Compound, Space group, Case, Functional, Result
tetragonal BiAl2Se4, P4/nnc, I_Se, r2SCAN+rVV10 with HSE06 band edges, zero phonon line (hole capture at charge 0) 2.25 eV; relaxation energy (hole capture at charge 0) 0.71 eV; mean phonon energy (hole capture at charge 0) 19 meV; lower bound on the Huang Rhys factor (hole capture at charge 0) 37.7; classical barrier to nonradiative capture (hole capture at charge 0) 0.83 eV; emission peak if radiative (hole capture at charge 0) 1.54 eV
(10-10)-oriented hexagonal BaAuSb surface, P63/mmc, terminated by Au (out of AuSb) over Sb (out of AuSb) and 2 Ba, r2SCAN+rVV10, surface energy 0.8 J/m²